DFT results

formula & system & method & remark & stable charge state across the 4H-SiC band gap [e] \\
\hline
Si DB (three O back bonds) with the DB atom replaced by P near the interface of SiO$_{2}$ on the (0001) and (000-1) faces of 4H-SiC & in a-SiO$_{2}$ 4.6 Å from interface 1, the Si-face 4H-SiC(0001)/a-SiO$_{2}$ interface & r²SCAN & one site in one model; shallow levels aren't counted & 0.00 \\